Calculated properties

formula & case & functional & remark & result \\
\hline
Si(110) surface with each topmost Si atom bonded to one H atom & etch step (*Si)(*SiH)2Si(OCH3) + HCl(g) → (*Si)(*SiH)SiCl(OCH3) + *SiH2 (HCl breaking the Si-Si chain bond), 1.25 nm² slab model & HSE06-D3(BJ)//r2SCAN+rVV10 with a CCSD(T) cluster correction & not checked against measurements & initial-state adsorption energy E_ad (negative for binding) -0.19 eV; ΔE (separated reactants → product) 0.28 eV \\
fluorinated wurtzite ZnO(10-10), with 11.9 F per nm² & ligand transfer F* + Al(NMe2)3 → NMe2* + AlF(NMe2)2, which hands NMe2 to a top Zn atom (originally bonded to 4 F and 1 O), 1.34 nm² cell & rev-vdW-DF2//r2SCAN+rVV10 & not checked against measurements; its electronic state is in doubt; the surface is metastable, as it has a lower form & binding energy of the reactant on the surface before reaction (negative if bound) -2.36 eV; E(adsorbed products) − E(separated reactants) -2.49 eV; energy to desorb the gaseous product 1.36 eV \\
bare cubic zinc-blende ZnS(110) & etch step COF2(g) → COF (on 1 S) + F (on 1 Zn) (COF2 breaking its C-F bond), A = 1.22 nm² per surface cell & RPBE//r2SCAN+rVV10 & not checked against measurements & binding energy of the reactant on the surface before reaction (negative if bound) 0.08 eV; ΔE_rxn (separated reactants → product) 0.62 eV \\
otherwise pristine InP(001)-2×4 in the mixed-dimer model & reaction H2(g) + Cl* → H* + HCl(g) (exchange with a surface group; the molecule's H atom bonds to the surface group's Cl atom, and the rest of the molecule stays on the surface) at a surface In atom, P-H at a neighbouring site, 2.77 nm² periodic surface cell & r2SCAN+rVV10 & not checked against measurements & pre-reaction adsorption energy, negative when bound -0.07 eV; energy of reaction between isolated reactants and isolated products 1.24 eV; reaction energy excluding product desorption (separated reactants to adsorbed products) 1.00 eV; desorption energy of the volatile product 0.24 eV \\
3C-SiC(001)-2×1:H & reaction SiH2(g) + H* → SiH3* (insertion in a surface bond) at a surface Si atom, lateral cell area of 1.52 nm² & rev-vdW-DF2//r2SCAN+rVV10 & not checked against measurements; a structure isn't fully relaxed & pre-reaction adsorption energy, negative when bound -1.00 eV; reaction energy ΔE, separated reactants → product -2.48 eV \\
amorphous InGaZnO4 surface with 6.9 OH groups per square nanometer & reaction O-H* + InCp → O-In* + CpH (first ligand exchange), lateral cell size 1.16 nm² & RPBE//r2SCAN+rVV10 & not checked against measurements; a ligand has slipped in that state; one patch of a glass that a learned potential made & reactant E_ad (negative for exothermic adsorption) 0.69 eV \\
Ge(111), with one F on each top Ge atom & etch step (*Ge)3GeF + NH3(g) → (*Ge)3Ge(NH2) + HF(g) (NH3 replacing F), 1.25 nm² cell & r2SCAN+rVV10 & not checked against measurements & binding energy of the reactant on the surface before reaction (negative if bound) -0.85 eV; E_rxn, isolated reactants to isolated products 0.23 eV; E(adsorbed products) − E(separated reactants) -0.30 eV; energy to desorb the gaseous product 0.53 eV \\
α-cristobalite SiO2(101) surface with 4.9 single silanol groups/nm² & reaction O-AlCl2* + H2O2 → O-AlCl(OOH)* + HCl (co-reactant's ligand exchange; following O-H* + AlCl3 → O-AlCl2* + HCl; the grafted Al is bonded to one O and one OH of the surface), lateral cell size 1.63 nm² & HSE06-D3(BJ)//r2SCAN+rVV10 & not checked against measurements & reactant E_ad (negative for exothermic adsorption) -0.90 eV; E(separated products) − E(separated reactants) 0.33 eV; energy change on going from infinitely separated reactants to surface-bound products, before any desorb -0.10 eV; energy of desorption of the volatile reaction product 0.44 eV \\
LaF3(0001) surface & ligand transfer F* + SiF2Cl2 → Cl* + SiF3Cl, which hands Cl to a top La atom (originally bonded to 9 F), A = 1.33 nm² per surface cell & r2SCAN+rVV10 & not checked against measurements & binding energy of the reactant on the surface before reaction (negative if bound) -0.90 eV \\
ZnF2(110) & ligand transfer F* + SiBr4 → Br* + SiFBr3, which hands Br to a top Zn atom (originally bonded to 5 F), 1.65 nm² cell & ωB97M-V//r2SCAN+rVV10 & not checked against measurements & binding energy of the reactant on the surface before reaction (negative if bound) -0.86 eV; E_rxn, isolated reactants to isolated products -0.98 eV; E(adsorbed products) − E(separated reactants) -1.34 eV; energy to desorb the gaseous product 0.36 eV \\
bare Rh(111) & reaction SiCl4 → SiCl3* + Cl* (dissociative adsorption), 0.99 nm² cell & r2SCAN+rVV10 & not checked against measurements; r2SCAN+rVV10's magnetism here may be an artefact & pre-reaction adsorption energy, negative when bound -0.78 eV; reaction energy ΔE, separated reactants → product -2.64 eV; energy of reaction from isolated reactants to product, at the best site identified -2.78 eV \\
β-Si3N4(0001) (NH2: 6.0 nm⁻², NH: 6.0 nm⁻²) & etch step (*N)2(*NH)SiF + HF(g) → (*N)2SiF2···*NH2 (HF adding across the Si-N back bond (to *NH); biaxially strained by -4%), 1.38 nm² slab model & r2SCAN+rVV10 & not checked against measurements & initial-state adsorption energy E_ad (negative for binding) -0.88 eV \\
TiN(100) clean surface & reaction SiH3(NiPr2) → SiH3* + NiPr2* (dissociative adsorption), lateral cell area of 1.16 nm² & rev-vdW-DF2//r2SCAN+rVV10 & not checked against measurements; its electronic state is in doubt & pre-reaction adsorption energy, negative when bound -1.34 eV; reaction energy ΔE, separated reactants → product -0.08 eV \\
NH2/OH/NH-terminated a-Si2N2O (1.7, 3.4 and 3.4 groups/nm², respectively) & etch step (*N)(*O)2Si(NH2) + HF(g) → (*N)(*O)SiF(NH2) + *OH (HF breaking the Si-O back bond), at the silicon atom that originally has 1.63 and 1.64 Å Si-O bonds and 1.71 and 1.72 Å Si-N bonds, losing the 1.63 Å bond, 1.18 nm² per cell & r2SCAN+rVV10 & not checked against measurements; one patch of a glass that a learned potential made; one site of one small amorphous model; the surface is metastable, as it has a lower form & initial-state adsorption energy E_ad (negative for binding) -0.99 eV; ΔE_r for the best of the sites examined (separated reactants to product) -0.65 eV \\
bare tetragonal SrTiO3(001), TiO2-ended & etch step ClF3(g) → Cl (on 2 O) + 3 F (each on 1 Ti) (ClF3 breaking its Cl-F bond), 1.21 nm² cell & rev-vdW-DF2//r2SCAN+rVV10 & not checked against measurements & binding energy of the reactant on the surface before reaction (negative if bound) -2.18 eV; ΔE_rxn (separated reactants → product) -4.94 eV \\
pristine (001) facet of anatase TiO2 & etch step *TiF3 + HF(g) → *TiF3-F + H (on 1 OH) (HF splitting its H-F bond; once the site has reacted with 3 HF), A = 1.28 nm² per surface cell & ωB97M-V//r2SCAN+rVV10 & not checked against measurements; the surface is metastable, as it has a lower form & binding energy of the reactant on the surface before reaction (negative if bound) -0.65 eV; ΔE_rxn (separated reactants → product) -0.69 eV \\